{"compound": "La3S5", "space_group": "No. 193", "method": "r²SCAN", "bare Drude plasma energy [eV]": 2.94, "smallest principal Drude plasma energy ħω_p [eV]": 0.16, "energy of the lowest plasmon mode [eV]": 1.78, "interband absorption edge [eV]": 2.27, "transparency bandwidth above the plasmon resonance [eV]": 0.49, "solar energy absorption of an opaque layer [%]": 67}
{"compound": "Sc2Rh4ZnIn", "space_group": "No. 123", "method": "r²SCAN", "interband ε2 at 0.5 eV": 59, "interband ε2 at 0.75 eV": 30, "interband ε2 at 1 eV": 33, "interband ε2 at 1.25 eV": 36, "interband ε2 at 1.5 eV": 27, "interband ε2 at 2 eV": 15}
{"compound": "TlBe2CrF8", "space_group": "No. 148", "method": "r²SCAN+U", "energy above the ground-state hull [meV atom⁻¹]": 13, "ρ [g/cm3]": 4.41, "ΔEf with SOC [eV atom⁻¹]": -3.091}
{"compound": "Hf2Ta4Al3C3", "space_group": "C2/c", "method": "r²SCAN", "E_form [eV atom⁻¹]": -0.68}